Computed values

1. PtTe5 in #11: r2SCAN calculated band gap Eg 0.0 eV
2. chalcopyrite AIS: HSE06 Nv*K* for holes (HSE06) 1.1, smallest eigenvalue of the HSE06 hole effective mass tensor 0.55 m0, mh* in the heaviest direction (HSE06) 1.04 m0, minimum vertical separation between the two highest valence bands near the VBM (HSE06) 0.10 eV, assured Nv*K* for holes (HSE06) 1.1, assured hole DOS mass mdh calculated with the HSE06 hybrid functional 0.86 m0
3. potassium hexachlorotantalate(V) (KTaCl6) in #15: r2SCAN+rVV10 enthalpy of formation -1.9 eV per atom
4. Ni7O8 in #225: r2SCAN+U max. atomic moment 1.66 μ_B, magnetization 0.00 T, energy gain of the FM state over the most stable alternative spin configuration -107 meV per magnetic atom
5. Ca4TeSe3 in #160: MPB, on r2SCAN+rVV10 with the gap of HSE06 smallest centre-to-centre separation of a waveguide pair at λ = 633 nm 1045 nm
6. RbPd4Sb12 in #204, (211) surface plane: r2SCAN surface formation energy 0.5 J/m2
7. BiAlTeCl4 in #82: at 0 K, r2SCAN+rVV10 maximum clamped Pockels coefficient r^S 4.60 pm/V, maximum clamped electro-optic figure of merit n³r 36.3 pm/V, clamped n³r/ε in the optimal direction (ε parallel to the applied field) 4.034 pm/V
8. lead orthostannate (Pb2SnO4) in #135: r2SCAN lattice contribution to the thermal conductivity along a at 300 K (Boltzmann transport, r2SCAN functional) 2.47 W m-1 K-1, b-axis lattice thermal conductivity at 300 K from the Boltzmann transport equation with r2SCAN 2.47 W m-1 K-1, κph ∥ c (300 K, BTE, r2SCAN) 4.39 W m-1 K-1, MFP below which phonons contribute 50% of κ_lat at 300 K (r²SCAN, BTE) 46.0 nm, direction-averaged phonon thermal conductivity of the isotopically pure crystal at 300 K from the Boltzmann transport equation with r2SCAN 3.15 W m-1 K-1, relative weight of four-phonon processes in the scattering of heat-conducting phonons at 300 K (r2SCAN Boltzmann transport) 17.5 %
9. Ca4ZnSe5 in #160, (11-20) surface plane: r2SCAN valence band maximum below the vacuum level 4.9 eV
10. LaCr2Si2C in #123: r2SCAN, for the best-conducting or the mean polarisation (remark: above a zero of ε1 at 0.35 eV that is too damped to count) lowest plasmon resonance energy (max-conductivity or avg. polarization) 16.09 eV
11. Al8SiO14 in #26: r2SCAN enthalpy of formation -3.2 eV per atom
12. Pd4Se in #114: r2SCAN volume 16 A^3/atom
13. Cs2SiAs2 in #72: r2SCAN LTC in the direction of easiest heat flow at 300 K from the phonon Boltzmann equation at the r2SCAN level 2.16 W m-1 K-1, fraction of bulk lattice thermal conductivity retained at a grain size of 50 nm at 300 K (r2SCAN) 74.8 %
14. silicon monotelluride (SiTe) in #160, (11-26) surface plane: r2SCAN+D4 surface formation energy 0.4 J/m2
15. Be5Te3Se2 in #119: r2SCAN+rVV10 enthalpy of formation -0.6 eV per atom
16. ilmenite-type ZnSnO3 in R-3, temperature: 300: Boltzmann equation in the hybrid HSE06 directionally averaged HSE06 κL at 300 K 6.3 W m-1 K-1, HSE06 Boltzmann-transport lattice thermal conductivity κl along the poorest-conducting direction at 300 K 4.96 W m-1 K-1, anisotropy factor κ_lat(max)/κ_lat(min) at T = 300 K from the BTE with the HSE06 hybrid functional 1.41, mean relative phonon linewidth at 300 K (BTE, HSE06) 2.43 %, ratio of coherences' conductivity κC to total lattice thermal conductivity at 300 K (Boltzmann equation, HSE06) 5.68 %